DFT results

Q: What does DFT (PBEsol) give for Pb3GeSe4 (space group I4/mmm)?
A: The shear modulus (Hill average) is 31.72 GPa, the Young's modulus (Hill average) is 80.05 GPa, the elastic constant C11 is 145.0 GPa, the elastic constant C12 is 10.75 GPa, the elastic constant C13 is 12.17 GPa and the elastic constant C33 is 143.8 GPa.

Q: What does SevenNet-0 (machine-learned potential) give for GaAl5PN2Sb3 (space group Cm)?
A: The shear modulus (Hill average) is 17.96 GPa, the Young's modulus (Hill average) is 49.25 GPa, the Poisson's ratio (Hill average) is 0.371, the longitudinal speed of sound in a polycrystal is 4.518 km/s, the transverse speed of sound in a polycrystal is 2.048 km/s and the elastic Debye temperature is 251.9 K.

Task: estimate the MACE-MPA-0 (machine-learned potential) result for TaWRhNi5 (space group Amm2).
Answer: shear modulus (Hill average) 89.14 GPa, Young's modulus (Hill average) 236.5 GPa, Poisson's ratio (Hill average) 0.326, longitudinal speed of sound in a polycrystal 5.252 km/s, transverse speed of sound in a polycrystal 2.667 km/s and elastic Debye temperature 382.4 K

Q: What does MACE-MPA-0 (machine-learned potential) give for ordered Hf0.25Ti0.75Se2 (space group C2/m)?
A: The shear modulus (Hill average) is 33.61 GPa, the Young's modulus (Hill average) is 80.34 GPa, the Poisson's ratio (Hill average) is 0.195, the longitudinal speed of sound in a polycrystal is 3.922 km/s, the transverse speed of sound in a polycrystal is 2.414 km/s and the elastic Debye temperature is 279.3 K.

Q: What does SevenNet-l3i5 (machine-learned potential) give for CoGeO3 (space group R32)?
A: The shear modulus (Hill average) is 59.62 GPa, the Young's modulus (Hill average) is 161.6 GPa, the elastic constant C11 is 281.7 GPa, the elastic constant C12 is 174.4 GPa, the elastic constant C13 is 119.9 GPa and the elastic constant C33 is 289.4 GPa.

Task: estimate the PET-OMAD-S (machine-learned potential) result for MgY2Ag (space group I-4m2).
Answer: shear modulus (Hill average) 21.61 GPa, Young's modulus (Hill average) 56.52 GPa, highest zone-centre vibration of the computed cell 244.0 cm⁻¹, energy relative to the P4mm order 24.63 meV/atom, Poisson's ratio (Hill average) 0.308 and longitudinal speed of sound in a polycrystal 3.859 km/s

Task: estimate the Stillinger-Weber (force field) result for Cd2HgS2Te (space group Cm).
Answer: shear modulus (Hill average) 26.87 GPa, Young's modulus (Hill average) 69.33 GPa, Poisson's ratio (Hill average) 0.290, longitudinal speed of sound in a polycrystal 3.834 km/s, transverse speed of sound in a polycrystal 2.084 km/s and elastic Debye temperature 229.0 K

Q: What does SevenNet-l3i5 (machine-learned potential) give for ZrLaO2 (space group R-3m)?
A: The shear modulus (Hill average) is 54.73 GPa, the Young's modulus (Hill average) is 149.8 GPa, the elastic constant C11 is 267.4 GPa, the elastic constant C12 is 168.0 GPa, the elastic constant C13 is 143.2 GPa and the elastic constant C33 is 273.1 GPa.

Task: estimate the PET-MAD-S 1.6 (machine-learned potential) result for Mg5Ag6Al (space group Immm) (on the lattice of Mg5Ag6In).
Answer: shear modulus (Hill average) 28.16 GPa, Young's modulus (Hill average) 73.07 GPa, Poisson's ratio (Hill average) 0.298, longitudinal speed of sound in a polycrystal 4.023 km/s, transverse speed of sound in a polycrystal 2.160 km/s and elastic Debye temperature 272.8 K

Q: What does DFT (PBEsol) give for NaCdInCl6 (space group P312)?
A: The shear modulus (Hill average) is 8.75 GPa, the Young's modulus (Hill average) is 23.13 GPa, the elastic constant C11 is 43.89 GPa, the elastic constant C12 is 23.45 GPa and the elastic constant C13 is 12.66 GPa.

Q: What does PET-MAD-S 1.6 (machine-learned potential) give for ordered Rb0.5K0.5PbSb (space group P3m1)?
A: The shear modulus (Hill average) is 12.52 GPa, the Young's modulus (Hill average) is 31.14 GPa, the elastic constant C11 is 36.45 GPa, the elastic constant C12 is 12.56 GPa, the elastic constant C13 is 13.38 GPa and the elastic constant C33 is 31.10 GPa.

Q: What does MACE-MPA-0+D3(BJ) (machine-learned potential) give for Kr (space group Im-3m)?
A: The shear modulus (Hill average) is 0.98 GPa, the Young's modulus (Hill average) is 2.58 GPa, the energy relative to the fcc structure is -2.31 meV/atom and the Poisson's ratio (Hill average) is 0.313.

Task: estimate the SevenNet-0 (machine-learned potential) result for LaPtPb2 (space group P4/nmm) (remark: doubtful: it relaxed to a cell whose proportions differ from the given one's by over 8%).
Answer: shear modulus (Hill average) 10.51 GPa, Young's modulus (Hill average) 29.89 GPa, Poisson's ratio (Hill average) 0.422, longitudinal speed of sound in a polycrystal 2.631 km/s, transverse speed of sound in a polycrystal 0.964 km/s and elastic Debye temperature 108.0 K

Task: estimate the DFT (PBEsol) result for Ca2SeF2 (space group P-3m1) (on the lattice of Ca2SF2).
Answer: shear modulus (Hill average) 42.34 GPa, Young's modulus (Hill average) 109.1 GPa, elastic constant C11 126.2 GPa, elastic constant C12 54.33 GPa and elastic constant C13 66.11 GPa

Q: What does PET-OMat-S (machine-learned potential) give for SnIn2Co6Sb (space group P-6m2)?
A: The shear modulus (Hill average) is 42.84 GPa, the Young's modulus (Hill average) is 114.9 GPa, the elastic constant C11 is 176.8 GPa, the elastic constant C12 is 115.2 GPa, the elastic constant C13 is 67.80 GPa and the elastic constant C33 is 229.5 GPa.

Task: estimate the r2SCAN+D3(BJ) result for BiSeBr (space group P63mc).
Answer: shear modulus (Hill average) 12.37 GPa, Young's modulus (Hill average) 31.39 GPa, elastic constant C11 56.18 GPa, elastic constant C12 20.72 GPa and elastic constant C13 11.41 GPa